Simulation summary

compound	symmetry	case	theory	remark	result
aqueous cleavage of the Si-O bond of Si(CH3)3-OSi(OH)3 (a cluster model of a silylated oxide or low-k film) by HF with HCl	-	direct mechanism with no adduct intermediate, 3 additional explicit waters, preformed etchant complex at 1 mol/L	ωB97M-V/SMD//B3LYP-D4	this method missed its lab check; the change with temperature is unreliable	overall free-energy barrier ΔG‡ (80 °C, largest climb from the reactants or any earlier minimum) 97.8 kJ/mol; log10 of the per-bond transition state theory rate in s⁻¹ at 80 °C with 1 M preformed etchant complex -1.6
ion-pair production in the gas phase (e + AlF₂Br → AlF₂⁺ + Br⁻ + e)	-	-	ωB97M-V//ωB97X-D3(BJ)	not checked against measurements	thermodynamic energy threshold E_thr at 0 K 9.61 eV
homogeneous gas reaction in which TiBr₄ and Al(CH₃)₂Cl swap ligands to yield TiBr₃Cl and Al(CH₃)₂Br	-	-	ωB97X-D3(BJ)	-	ΔS_rxn at 298 K and 1 bar 13.8 J/(mol K); zero-point energy difference (products minus reactants) 0.3 kJ/mol
rutile tin dioxide	P4₂/mnm	vacancy–vacancy complex (V_{Sn}–V_{O}), lowest-energy structure taken separately for each charge	HSE06	the supercell may bias an open shell's anisotropy; not checked against measurements	rate of change of the formation energy with equibiaxial tensile strain in (001), charge -1, Fermi level at the top of the valence band -179 meV/%; rate of change of the formation energy with uniaxial-stress tensile strain along [100], q = -1, Fermi energy at the valence band edge, lowest value over orientations -48 meV/%; maximum strain derivative of the defect formation energy over orientations, uniaxial tension along [100], charge state -1, Fermi level at the VBM -26 meV/%
(11-22)[1-100] symmetric tilt grain boundary in AlB2-type TiB2	-	-	PBEsol	not checked against measurements	work of separation, W_sep 5.09 J/m2
(Y, H) co-doped anatase TiO₂ (1 Y_Ti + 1 H_i in 8 f.u.)	-	lowest-energy config. found, stress σ = 0, s.g. P1	HSE06 on r²SCAN+rVV10 geometries	not checked against measurements	computed energy gap 3.8 eV
fully H-covered 4H-SiC(0001) (one adatom on each surface Si site)	-	O atom (in H2O, which has no bond to the surface; bonded to 2 H; accepting an H bond from O) of reacted H2O2 (split into OH (with H from the slab, on Si) and H2O (with no bond to the surface)), adsorbed at an areal density of 1.02/nm²	r²SCAN on r²SCAN+rVV10 geometries	other products may be lower	Bader charge on O in the ground state -1.26 e; Q_Bader of O (final state, incl. core-hole charge) -0.83 e; number of electrons gained by the adsorbate on core-hole formation from Bader analysis, which overestimates the charge transfer 0.13
low-density amorphous InGaZnO₄ (4.75 g/cm³)	-	O atom (bonded to 2 In and 2 Zn; 3.71 Å from the defect) at interstitial H (charge -1; as H on metal; nearest metals Ga at 1.6 Å, Zn at 2.1 Å, Ga at 3.2 Å, Zn at 3.4 Å and In at 3.7 Å)	HSE06 on r²SCAN geometries	such values missed their lab check; a learned potential made the glass; usually not the lowest form at this charge	nuclear quadrupole coupling constant C_Q of ¹⁷O -1.30 MHz
missing O atom near the interface of an Al₂O₃ film on Al₀.₂₅Ga₀.₇₅N(0001)	-	N-face (0001̄) Al₀.₂₅Ga₀.₇₅N/a-Al₂O₃ interface 2, site 3.9 Å into the Al₂O₃, bonded to 4 Al	r²SCAN	one site in one model; one charge is only metastable; the glass itself may hold the carrier; a lower structure may be missing; the same calculation in HSE06 missed its lab check	trap energy ET − EV for the +2/+1 transition, with respect to the Al₀.₂₅Ga₀.₇₅N valence band 3.82 eV; trap energy ET − EV for the +2/0 transition, with respect to the Al₀.₂₅Ga₀.₇₅N valence band 3.29 eV
free pair of neutral oxygen and palladium atoms	-	pair energy minus the sum of the isolated-atom energies, lowest state found	scalar-relativistic PBE0	not checked against measurements	E_int at R = 0.5 Å 739.5 eV; E_int at R = 0.6 Å 398.3 eV; E_int at R = 0.7 Å 219.2 eV; E_int at R = 0.8 Å 125.1 eV; E_int at R = 0.9 Å 73.26 eV; E_int at R = 1 Å 42.87 eV
SF₆ adsorbed on H-terminated Si(100)-(2×1) with one H per dimer atom	-	coverage 0.85 per nm², reacted: split into SF4 (unbound) and 2 × F (on Si), 2 S-F bonds opened	HSE06-D3//r²SCAN+rVV10	not checked against measurements; other products may be lower	E_ads for reactive adsorption from the gas phase (negative if exothermic) -3.54 eV
AlN(0001) with 3/4 ML NH₂ and 1/4 ML NH₃ on the top-layer Al atoms	-	reaction N-H* + HfCl4 → N-HfCl3* + HCl, A = 1.00 nm², P = 10 Pa	transition-state theory on HSE06-D3(BJ)//r²SCAN+rVV10	r2SCAN+rVV10 missed its lab check on sticking probabilities; the polar slab has an unscreened field	Arrhenius activation energy of the reaction from the adsorbed state at 250 °C 0.90 eV; decadic logarithm of the rate coefficient in s⁻¹ for reaction out of the adsorbed state at 250 °C 4.7; log10 kr (reverse reaction, kr in s⁻¹) at 250 °C 5.8; decadic logarithm of the reaction probability per incident molecule at 250 °C 0.0
monoclinic ordered Hf₀.₅Zr₀.₅O₂	Pc	substitutional Mg impurity at the Hf site (Mg_{Hf}), total magnetic moment 1 μB for q = +1 and 0 μB for q = 0, metastable configuration at q = 0	r²SCAN	the same atoms are lower as another defect; such barriers missed their lab check, and real ones can be far lower	height of the crossing point above the initial-state minimum in the configuration coordinate diagram, electron capture at q = +1 1.69 eV
free-standing ZrO₂ slab (parent phase: polar orthorhombic Pca21, orientation: (010), cation layers: 2)	-	polar c axis, coverage of 2 H₂O per 27 Å² on each face	one-shot HSE06 on r²SCAN+rVV10 orbitals and geometries	not checked against measurements	total energy referenced to the bulk monoclinic (P21/c) crystal and isolated H₂O molecules at T = 0 K 45.8 meV per cation; parent bulk phase energy with the monoclinic (P21/c) bulk set to zero 62.4 meV per cation
oxygen vacancy near the a-HfO₂/a-In₂O₃ interface	-	2.4 Å into the amorphous In2O3 from interface 1, total charge 0, reaction: the O vacancy + H2 → 2 H on its cations	r²SCAN + harmonic transition-state theory	one path at one site in one model; a route with other bond changes is lower; may include a change elsewhere in the stack; only H's modes are counted; no tunnelling; not checked against measurements	ratio of reverse rate constants for H and D, kr(H)/kr(D), at 125 °C 1.9; ratio of reverse rate constants for H and D, kr(H)/kr(D), at 400 °C 1.6
amorphous In-Ga oxide (In:Ga = 3:1)	-	O atom (neighbours Ga at 1.89 Å (which has 4 O), In at 2.29 Å (5 O), In at 2.34 Å (5 O), In at 2.36 Å (6 O)), defect-free, quenched sample 2, 1 eV broadening, energy scale calibrated to ZnO's measured peak	LAK with a full core hole on r²SCAN geometries	not checked against measurements; a learned potential made the glass	O K-edge absorption intensity at the top of peak 1 of 3 (as a cross section) 1.14 Mb; O K-edge absorption cross section at the 2nd of 3 peaks 0.76 Mb; peak absorption cross section σ_peak at the oxygen K edge (3rd peak out of 3) 0.65 Mb
reaction Ni(dmap)2* → Ni(dmap)* + dmap* on Al/Ni-terminated NiAl(110)	-	dmap: 1-dimethylamino-2-propoxide	rev-vdW-DF2	the barrier may be far too high, as the path may not begin at the reactant's lowest pose; DFT didn't follow the whole path	dTS(Ni-O), breaking bond 1.93 angstrom; TS imaginary mode frequency with a frozen slab (absolute value) 79 cm⁻¹; net adsorbate charge at the transition state from Bader analysis -0.42 e; ZPE correction to the forward barrier -0.02 eV
the gas-phase dissociative electron attachment e⁻ + VOCl3 → VOCl2 + Cl⁻	-	-	B2GP-PLYP-D3(BJ)//ωB97X-D3(BJ)	not checked against measurements	thermodynamic energy threshold E_thr at 0 K 0.31 eV
amorphous Al2O3 with 7.2 OH per nm²	-	bis(tert-butylimido)bis(dimethylamido)molybdenum adsorbed on a full inhibitor layer of butylphosphonic acid (bound by BuPO3H2 + OH* → PC4H10O3* + H2O; 5.4 per nm²), 1.11 nm² cell	ωB97M-V//r²SCAN+rVV10	not checked against measurements; crowded by its periodic images; one patch of a glass that a learned potential made; the reference layer relaxed to a lower form; the slab has a lower form	molecular ΔE_ads (negative for binding) -0.91 eV
gas-phase reaction NiBr → Ni + Br	-	-	ωB97M-V//PBE0-D3(BJ)	a ground state's spin is unsure	bond dissociation enthalpy, ΔH_298 318.0 kJ/mol; free energy change ΔG for the reaction at 298 K, 1 bar 289 kJ/mol; free energy change ΔG for the reaction at 500 K, 1 bar 269 kJ/mol; free energy change ΔG for the reaction at 700 K, 1 bar 248 kJ/mol
atomistic model 2 of SiO₂ on the (110) surface of silicon	-	O atom (bonded to 2 Si at 1.61 to 1.62 Å with an angle of 120°; 3.3 Å from the defect's centre; 0.5 Å into the amorphous SiO2 from the interface) at a Si dangling bond (backed by three Si, a centre of the Pb family) (charge -1; 1.8 Å into the Si from the interface) in a stack	HSE06	one small model of the interface	q_IAO(O) in the ground state -0.90 e
H/Ge(110) surface, H-covered everywhere but the reaction site	-	reaction H2S(g) → SH* + H* (dissociative adsorption) at two bonded surface atoms (bare Ge and bare Ge), lateral cell area of 1.36 nm²	HSE06-D3(BJ)//r²SCAN+rVV10 with a CCSD(T) cluster correction	r2SCAN+rVV10 missed its lab check on barriers	activation energy from the adsorbed state 0.60 eV; ETS − E(separated reactants) -0.11 eV; barrier for the reverse reaction 1.80 eV
a-InGaO (In:Ga = 1:1)	-	O atom (bonded to 1 In and 3 Ga; 2.54 Å from the defect) at an O vacancy holding one H (charge -1; as H on metal; the missing O was bonded to 3 In and 1 Ga; nearest metals Ga at 1.7 Å, In at 1.8 Å, In at 2.5 Å, Ga at 3.6 Å and Ga at 3.7 Å)	r²SCAN	not checked against measurements; a learned potential made the glass; metals trap two of the electrons, and in HSE06 such forms are almost never as stable as charge +1; without the cell's charged background, about 0.2 eV higher per unit of positive charge; with the core hole its sign may differ	O 1s binding energy shift without final-state effects, relative to the O average in the defect-free film 0.36 eV; O 1s BE shift (initial state only, same atom, defective minus pristine) 0.14 eV
monoclinic gallium(III) oxide	-	substitutional Zr impurity at the Ga site (Zr_{Ga}), octahedral Ga site, +1 charge state, free-carrier scattering neglected, defect concentration 1×10²⁰ cm⁻³	r²SCAN + T-matrix and Boltzmann transport	this method missed its lab check on dopants that give free carriers; the defect's scattering is probably a little low; the longest shear waves are probably too slow	average phonon-defect scattering rate at 1 THz due to force-constant changes only 0.14 ns⁻¹